* 3R-TaSe2 in R3m, at 2 GPa: r2SCAN+D3(BJ) (V − V_0)/V_0 -4.153 %